Simulation summary

At the PBEsol level, ZrGeSi (F222) (on the lattice of TiGeSi) shows a density of states within about 0.2 eV of the Fermi level of 0.302 states/eV per atom. At the r²SCAN level, Fe5Co3Pd2 (P4/mmm) shows a density of states within about 0.2 eV of the Fermi level of 0.461 states/eV per atom, a spin polarisation near the Fermi level of -49.97 % and a largest spin moment on one atom of 3.049 μB. According to PW91, Ni2GaBi (Pmn21) (-1.5% uniaxial strain along [001]) has a density of states within about 0.2 eV of the Fermi level of 0.607 states/eV per atom. According to PBE+D3(BJ), InNbS4 (P-6m2) (+2.4% biaxial strain in the (0001) plane) has a density of states within about 0.2 eV of the Fermi level of 1.146 states/eV per atom, an energy relative to the unstrained cell of 7.933 meV/atom and a mean in-plane stress, positive in tension of 1.671 GPa. According to r²SCAN+D4, an atomically thin sheet of NaGaSSe (on the lattice of InGaSSe) has a density of states within about 0.2 eV of the Fermi level of 1.425 states/eV per atom. At the PBEsol level, rock salt ScS shows a density of states within about 0.2 eV of the Fermi level of 0.504 states/eV per atom, a mean Fermi velocity of 7.543 10⁵ m/s, a shear modulus (Hill average) of 59.20 GPa, a Young's modulus (Hill average) of 151.0 GPa, an elastic constant C11 of 274.2 GPa and an elastic constant C12 of 30.99 GPa. According to LDA, B2 MgSc (+2% uniaxial strain along [110]) has a density of states within about 0.2 eV of the Fermi level of 1.274 states/eV per atom, a mean Fermi velocity of 2.794 10⁵ m/s, an energy relative to the unstrained cell of 1.626 meV/atom and a uniaxial stress, positive in tension of 1.383 GPa. According to PBE, HfTi4N5 (R-3m) has a density of states within about 0.2 eV of the Fermi level of 0.418 states/eV per atom. According to revPBE, WVO4 (Cmmm) has a density of states within about 0.2 eV of the Fermi level of 0.423 states/eV per atom, a spin polarisation near the Fermi level of 75.99 % and a largest spin moment on one atom of 1.752 μB. According to PBEsol, YInGa2N4 (Pmmm) (on the lattice of YInAl2N4) (remark: doubtful) has a density of states within about 0.2 eV of the Fermi level of 0.110 states/eV per atom. According to PBEsol, MnCoSn2O6 (R3) (-2.4% biaxial strain in the (0001) plane) has a density of states within about 0.2 eV of the Fermi level of 0.597 states/eV per atom, a spin polarisation near the Fermi level of 97.03 %, a largest spin moment on one atom of 4.163 μB, an energy relative to the unstrained cell of 12.05 meV/atom and a mean in-plane stress, positive in tension of -6.883 GPa. At the LAK level, HfZrWC (P-6m2) shows a density of states within about 0.2 eV of the Fermi level of 0.773 states/eV per atom.